orthorhombic SrSi2O5 [#31] by r2SCAN+rVV10 → net magnetic moment 0.00 μB/atom
tetragonal AuK2 [#140] by DFT (PBE) → net magnetic moment 0.00 μB/atom
NaCl-type CsBr by r2SCAN meta-GGA → net magnetic moment 0.00 μB/atom
inverse perovskite InLa3O by optB86b-vdW → net magnetic moment 0.00 μB/atom
Rh4B [Pm-3m] by DFT (PBE) → net magnetic moment 0.19 μB/atom
rhombohedral SnHfO3 [#148] by vdW-DF-cx → net magnetic moment 0.00 μB/atom
TlMgIO6 [P312] by r2SCAN meta-GGA → net magnetic moment 0.00 μB/atom
tetragonal ZnBa2O2Te [#123] by r2SCAN meta-GGA → net magnetic moment 0.00 μB/atom
cubic PtCa [#221] by DFT (PBE) → net magnetic moment 0.00 μB/atom
TaSn2 [Fddd] by r2SCAN meta-GGA → net magnetic moment 0.00 μB/atom
monoclinic Ga4Cu6S9 [#8] by DFT-LDA → net magnetic moment 0.00 μB/atom
monoclinic MnIBr [#10] by r2SCAN+rVV10 → net magnetic moment 0.00 μB/atom
rhombohedral FeLaH7 [#160] by r2SCAN meta-GGA → net magnetic moment 0.00 μB/atom
BaCeN2 [P4/nmm] by r2SCAN meta-GGA → net magnetic moment 0.00 μB/atom
CsTaO3 [Pbcm] by r2SCAN meta-GGA → net magnetic moment 0.00 μB/atom
hexagonal RhBaLi [#194] by DFT (PBE) → net magnetic moment 0.00 μB/atom
rhombohedral SrMnO7N [#160] by r2SCAN+rVV10 → net magnetic moment 0.00 μB/atom
trigonal ZnBaO2 [#152] by r2SCAN+rVV10 → net magnetic moment 0.00 μB/atom
hexagonal Ni2ReP3 [#187] by r2SCAN meta-GGA → net magnetic moment 0.00 μB/atom
cubic TlPdCa2 [#225] by r2SCAN meta-GGA → net magnetic moment 0.00 μB/atom
tetragonal Ga2MgSe4 [#121] by HSE06+D3 → net magnetic moment 0.00 μB/atom
TlZr3N2 [P63/mmc] by r2SCAN+rVV10 → net magnetic moment 0.00 μB/atom
RhThTe [P4/nmm] by r2SCAN+rVV10 → net magnetic moment 0.00 μB/atom
rhombohedral Sc6TeO12 [#148] by r2SCAN meta-GGA → net magnetic moment 0.00 μB/atom
ScGaS2 [R-3m] by HSE06+D3 → net magnetic moment 0.00 μB/atom
TiTeS [P3m1] by r2SCAN+D4 → net magnetic moment 0.00 μB/atom
PtGaSi [F-43m] by r2SCAN meta-GGA → net magnetic moment 0.00 μB/atom
cubic PaLiO3 [#221] by r2SCAN meta-GGA → net magnetic moment 0.00 μB/atom
orthorhombic Co4FeMnGe2 [#38] by r2SCAN meta-GGA → net magnetic moment 1.38 μB/atom
SrSiF6 [R-3m] by r2SCAN meta-GGA → net magnetic moment 0.00 μB/atom
trigonal CrAg2O2 [#164] by r2SCAN meta-GGA → net magnetic moment 0.55 μB/atom
orthorhombic NdTe2Se [#63] by optB86b-vdW (remark: 4f moments left out) → net magnetic moment 0.00 μB/atom